Within MS2, AlNbAs2Br2 (Pm, no. 6) is found to have an average electron effective mass of 0.52 m_0.

The (010) surface of CdZn2SSe2 (Cm) (8.1 Å film) was studied in DFT-PBE, where its surface energy per unit area equals 0.29 J/m^2.

Cd2Zn2Se3S (Fmm2) was studied in DFT-PBEsol (remark: doubtful: it includes the strain energy of another functional's geometry), where its ΔE_mix vs. P-4m2 CdZnS2 and P-4m2 CdZnSe2 equals 3.468 meV/atom.

Within DFT (LDA), Sn2GeCSi8 (Cm) (remark: doubtful: it includes the strain energy of another functional's geometry) is found to have a ΔHf of 0.34 eV/atom.

Zr2Fe (101) (I4/mcm, no. 140) (t_film = 4.2 Å) was studied in PET-OMat-S (machine-learned potential), where its surface energy per unit area equals 1.51 J/m^2.

Within DFT (LDA), a Cu-for-Co substitution (Cu_{Co}) (site 3 of 3) in Co3Pd (Pmm2, no. 25) (8.33% Cu substitution) is found to have a density of states N(E) averaged over approximately EF ± 0.4 eV of 0.975 states/eV per atom, a spin polarisation in the vicinity of the Fermi level of -57.90 %, a net spin magnetisation per cell of 19.57 μ_B and a largest atomic spin magnetic moment of 1.735 μ_B.

Sn substituting for Sb (site 4 of 4) in Ge2Sb4Se3Te5 (Pm) (1 in 8) was studied in rev-vdW-DF2, where its lattice parameter a equals 7.231 angstrom, its lattice parameter b equals 4.156 angstrom, its c lattice constant equals 13.75 angstrom, its ⟨dNN⟩ (dopant site, 6-fold coordination) equals 3.030 angstrom and its per-atom volume change ΔV/V0 equals -0.690 %.

Within DFT-PBEsol, the (10-10) surface of Pt2Al3 (P-3m1) (3.6 Å film) is found to have a density of states N(E) averaged over approximately EF ± 0.2 eV of 0.542 states/eV per atom.

Within LAK, a neutral Zr interstitial in Pb2ZrTiO6 (P4mm) (30-atom cell, from the pure elements) (remark: doubtful: it includes the strain energy of another functional's geometry) is found to have a formation energy of 3.43 eV.

Within DFT (LDA), the (110) surface of TaRu2Al (P4/mmm) (6.6 Å film) is found to have a vacuum work function of 4.95 eV.

ordered In0.75Ga0.25Sb0.25P0.75 (R3m, no. 160) was studied in PET-OMat-S (machine-learned potential), where its ΔHf equals -0.18 eV/atom.

ordered Cd0.375Mg0.125Zn0.5S0.625Se0.375 (Cm, no. 8) was studied in DFT-PBE, where its Zn–neighbour distance averaged over the 4 closest atoms equals 2.434 angstrom and its Mg–neighbour distance averaged over the 4 closest atoms equals 2.505 angstrom.

Within DFT-PBE, CrCo (110) (P4/mmm, no. 123) (t_film = 3.5 Å) (remark: doubtful) is found to have a vacuum work function of 4.58 eV.

In substituting for Zn in HgZnTe2 (R3m) (1 in 7) was studied in DFT-r2SCAN, where its lattice parameter a equals 4.508 angstrom, its c lattice constant equals 22.36 angstrom, its ⟨dNN⟩ (dopant site, 4-fold coordination) equals 2.872 angstrom and its per-atom volume change ΔV/V0 equals 2.838 %.

A freestanding sheet of Hf2ZrSe6 (P-31m, no. 162) (3-layer slab) was studied in PBE+D3(BJ), where its cleavage energy Ecl equals 0.46 J/m^2.

Within DFT-PBEsol, monoclinic zirconium oxide (001) (P21/c, no. 14) (t_film = 5.3 Å) (remark: doubtful: a label or description may not fit the structure that was computed) is found to have an IP of 7.09 eV.

Cd substituting for Ca in 6R-CaSi2 (R-3m) (1 in 8) was studied in SCAN, where its density of states N(E) averaged over approximately EF ± 0.4 eV equals 0.172 states/eV per atom.

The (001) surface of rutile SnO2 (P42/mnm) (9.7 Å film) was studied in DFT-HSE06, where its IP equals 7.77 eV. In the lab, SnO2 (P42/mnm) shows an ionisation energy of 7.9 eV (valence band maximum relative to vacuum).

Within r2SCAN+rVV10, a neutral S-on-Se antisite in HfSn2S5Se (P3m1) (36-atom cell, from the pure elements) is found to have a formation energy of -0.33 eV.

Bi2TeSSe (Pm) was studied in r2SCAN+D4 (remark: doubtful: it includes the strain energy of another functional's geometry), where its ΔE_mix vs. P2/m Bi2Te2Se and P2/m Bi2S2Se equals 25.50 meV/atom.

TaMoS2Se2 (P-6m2) was studied in optB88-vdW, where its density of states N(E) averaged over approximately EF ± 0.4 eV equals 0.477 states/eV per atom.

ordered In0.2Ga0.8As0.6Sb0.4 (010) (Imm2, no. 44) (t_film = 8.5 Å) was studied in DFT-PBE, where its surface energy per unit area equals 0.46 J/m^2.

A freestanding sheet of ordered GaTe0.5Se0.5 (P-3m1, no. 164) (3-layer slab) was studied in optB86b-vdW (remark: doubtful), where its EA equals 4.19 eV.

Mg4Ag3Au (Im-3m, no. 229) was studied in SevenNet-l3i5 (machine-learned potential), where its volume per atom equals 18.4 Å^3/atom.